DFT results

## YPd2Al (Fm-3m)
r2SCAN meta-GGA results
mass density: 7.63 g/cc
ΔE vs. competing phases: 104 meV/atom
E_coh: 4.84 eV atom⁻¹
DOS at the Fermi level: 0.48 per eV per atom

## Ac2O2(C4O4) (C2/m)
r²SCAN+rVV10 results
E_form: -1.96 eV atom⁻¹